Computed values

Crystal  Symmetry  Case  Functional  Remark  Result
rhombohedral YTiO3  R3c, #161  -  SevenNet-l3i5 (machine-learned potential)  -  modulus of rigidity (Hill average) 49.25 GPa; aggregate Young's modulus Y (VRH) 132.3 GPa; elastic constant C11 250.8 GPa; elastic constant C12 144.3 GPa; elastic constant C13 104.2 GPa; elastic constant C33 144.3 GPa
Mo2S3Se  -  2D form  PBE0@PBE  doubtful  electron affinity 3.57 eV
NaBiZr2O6  R3  +1% biaxial strain in the (10-10) plane  r²SCAN  -  energy relative to the unstrained structure 1.699 meV/atom; average of the two in-plane principal stresses (tension taken as positive) 1.954 GPa
trigonal SiSn  P3m1, #156  -  GGA-PBEsol  -  mean density of states in a window of roughly ±0.2 eV centred on E_F 0.144 states/eV per atom